Calculated properties

Sr$_{2}$Sc$_{2}$B$_{4}$O$_{11}$ in #2 was studied in r2SCAN, where its pressure coefficient of the highest-frequency mode equals 5.9 cm-1/GPa, its mode Grüneisen parameter γ of the highest optical phonon equals 0.44, its γ$_{min}$ for phonon modes with ω ≥ 50 cm-1 equals -3.2 and its incompressibility equals 102 GPa. Within r2SCAN, Ni$_{2}$Ce$_{3}$B$_{2}$N$_{3}$ in #139 is found to have a pressure coefficient of the highest-frequency mode of 3.2 cm-1/GPa, a mode Grüneisen parameter γ of the highest optical phonon of 0.54, a γ$_{min}$ for phonon modes with ω ≥ 50 cm-1 of 0.49 and an incompressibility of 157 GPa. D022 Pt$_{3}$V was studied in r2SCAN, where its pressure coefficient of the highest-frequency mode equals 2.2 cm-1/GPa, its mode Grüneisen parameter γ of the highest optical phonon equals 3.01, its γ$_{min}$ for phonon modes with ω ≥ 50 cm-1 equals 2.36 and its incompressibility equals 254 GPa. Fe$_{3}$B$_{2}$ in #127 was studied in r2SCAN, where its pressure coefficient of the highest-frequency mode equals 2.9 cm-1/GPa, its mode Grüneisen parameter γ of the highest optical phonon equals 0.93 and its incompressibility equals 237 GPa. Ca2Pd2Ag in Immm was studied in r2SCAN, where its pressure coefficient of the highest-frequency mode equals 6.5 cm-1/GPa, its mode Grüneisen parameter γ of the highest optical phonon equals 2.04, its γ$_{min}$ for phonon modes with ω ≥ 50 cm-1 equals 0.5 and its incompressibility equals 68 GPa. Mo$_{2}$Ba$_{3}$O$_{8}$ in #5 was studied in r2SCAN+U, where its pressure coefficient of the highest-frequency mode equals 4.1 cm-1/GPa, its mode Grüneisen parameter γ of the highest optical phonon equals 0.27 and its incompressibility equals 56 GPa. Nb$_{3}$Ba$_{2}$CsO$_{10}$ in #123 was studied in r2SCAN, where its pressure coefficient of the highest-frequency mode equals 5.7 cm-1/GPa, its mode Grüneisen parameter γ of the highest optical phonon equals 0.49, its γ$_{min}$ for phonon modes with ω ≥ 50 cm-1 equals -0.02 and its incompressibility equals 83 GPa. AlIn$_{2}$As$_{3}$ in #119 was studied in r2SCAN+rVV10, where its pressure coefficient of the highest-frequency mode equals 5.1 cm-1/GPa, its mode Grüneisen parameter γ of the highest optical phonon equals 0.95, its γ$_{min}$ for phonon modes with ω ≥ 50 cm-1 equals -1.6 and its incompressibility equals 66 GPa. ZnBaSi in #194 was studied in r2SCAN, where its pressure coefficient of the highest-frequency mode equals 9.4 cm-1/GPa, its mode Grüneisen parameter γ of the highest optical phonon equals 1.74, its γ$_{min}$ for phonon modes with ω ≥ 50 cm-1 equals 0.7 and its incompressibility equals 48 GPa. Within r2SCAN, Rh$_{9}$Y$_{4}$Si$_{5}$ in #166 is found to have a pressure coefficient of the highest-frequency mode of 4.0 cm-1/GPa, a mode Grüneisen parameter γ of the highest optical phonon of 1.51, a γ$_{min}$ for phonon modes with ω ≥ 50 cm-1 of 0.1 and an incompressibility of 175 GPa. ZnPt$_{5}$P in #123 was studied in r2SCAN, where its pressure coefficient of the highest-frequency mode equals 3.7 cm-1/GPa, its mode Grüneisen parameter γ of the highest optical phonon equals 2.57, its γ$_{min}$ for phonon modes with ω ≥ 50 cm-1 equals 2.36 and its incompressibility equals 233 GPa. stannite-type copper manganese tin sulfide was studied in r2SCAN, where its pressure coefficient of the highest-frequency mode equals 6.4 cm-1/GPa, its mode Grüneisen parameter γ of the highest optical phonon equals 1.37, its γ$_{min}$ for phonon modes with ω ≥ 50 cm-1 equals -1.4 and its incompressibility equals 72 GPa.